* amorphous SiO2 with 4.1 OH per nm², etch step (*O)3SiF + HF(g) + H2O(g) → (*O)2SiF2 + *OH + H2O(g) (HF breaking the Si-O back bond, with H2O as the proton's relay), at a site where one Si atom starts bonded to F at 1.59, O at 1.60, O at 1.62, O at 1.63 Å, 1.45 nm² cell: ωB97M-V//r2SCAN+rVV10 (remark: r2SCAN+rVV10 missed its lab check on barriers; a higher saddle may lie on the way; one patch of a glass that a learned potential made; one site of one small amorphous model; the reference surface relaxed to a lower form; the surface is metastable, as it has a lower form) Ea from the adsorbed state 0.74 eV, transition-state energy relative to the separated reactants -0.47 eV, reverse barrier from the adsorbed products 1.15 eV
* Si(100)-(2×1) surface with every surface dimer terminated by one H per atom, etch step (*Si)2(*SiH)SiF + HF(g) + HF(g) → (*Si)(*SiH)SiF2 + *SiH + HF(g) (HF breaking the Si-Si back bond, with a second HF as the proton's relay), 1.18 nm² slab cell: ωB97M-V//r2SCAN+rVV10 (remark: r2SCAN+rVV10 missed its lab check on barriers) Ea from the adsorbed state 1.49 eV, transition-state energy relative to the separated reactants 0.75 eV, backward barrier from an intermediate 1.95 eV
* clean Ge(001)-(2×1) apart from the reaction site, reaction Cl* + H* → HCl(g) (recombinative desorption) at the two atoms of one dimer (Ge-Cl and Si-H), in-plane supercell area 2.56 nm²: r2SCAN+rVV10 (remark: this method missed its lab check on barriers; the saddle may be that of another motion) Ea 2.11 eV, backward barrier from an intermediate 1.23 eV, overall energy barrier including desorption (largest rise from any state to a later one) 2.30 eV
* amorphous Si3N4 with 4.3 NH2 and 4.3 NH per nm², reaction NH2* + OctPO3H2 → C8H18O3P* + NH3 (OctPO3H2 = octylphosphonic acid), 2.33 nm² cell: rev-vdW-DF2//r2SCAN+rVV10 (remark: r2SCAN+rVV10 missed its lab check on barriers; its edge-sharing tetrahedra may be unusually reactive; one patch of a glass that a learned potential made; the slab has a lower form) activation barrier relative to the adsorbed state 0.60 eV, transition-state energy relative to the separated reactants -1.13 eV
* chlorinated monoclinic HfO2(-111), with 2.3 terminal Cl and 6.9 bridging Cl per nm², etch step *HfCl3 + *O + HF(g) + H2O(g) → *HfCl3-F + *O-H + H2O(g) (HF splitting its H-F bond over HfCl3 and O, with H2O as the proton's relay), 1.31 nm² cell: ωB97M-V//r2SCAN+rVV10 (remark: not checked against measurements; a barrierless path may exist; a higher saddle may lie on the way; a lower path may exist; includes the strain of a crowded layer; the products lie above the transition state; the saddle covers only a later part of the step) activation energy from the initial state 1.12 eV, transition-state energy relative to the separated reactants 0.25 eV
* otherwise clean Ge(111)-2×2 with adatoms, reaction Cl* + H* → HCl(g) (recombinative desorption) at an adatom and the nearest rest atom (Ge-Cl and Ge-H), in-plane supercell area 1.66 nm²: RPBE//r2SCAN+rVV10 (remark: r2SCAN+rVV10 missed its lab check on barriers) Ea 1.17 eV, reverse barrier from the adsorbed products 0.24 eV, overall energy barrier including desorption (largest rise from any state to a later one) 1.17 eV
* otherwise hydrogen-terminated 4H-SiC(0001) surface with steps one bilayer high, reaction H2O(g) → OH* + H* (dissociative adsorption; OH goes to the Si atom and H to the C atom) at an atom of a step's edge and the lower terrace's nearest (bare C and bare Si), in-plane supercell area 2.62 nm²: r2SCAN+rVV10 (remark: this method missed its lab check on barriers; no saddle was found) activation energy from the start of the reaction path 0.00 eV
* bare W(110), reaction C5H13O2Si* + H2O → C5H14O3Si + H* at a full inhibitor layer of trimethoxy(propyl)silane (bound by Si(nPr)(OMe)3 → SiC5H13O2* + CH2O* + ½ H2; 2.0 per nm²), 1.48 nm² cell: r2SCAN+rVV10 (remark: this method missed its lab check on layers' densities and losses; a lower path may exist; other bonds change too; the reference surface relaxed to a lower form) activation barrier relative to the adsorbed state 1.32 eV, transition-state energy relative to the separated reactants 0.91 eV